First-principles data

Q: What does PBEsol give for ordered Si0.25Ge0.75O2 (P-4m2) (remark: doubtful: it includes the strain energy of another functional's geometry)?
A: The energy of mixing ΔE_mix (reference states: SiO2 and GeO2, both in space group Fd-3m) is 6.359 meV atom⁻¹.